DFT results

Co8SiGe3 in Pm, monoclinic
functional: HSE06
remark: doubtful: it includes the strain energy of another functional's geometry
E_f: -0.05 eV/atom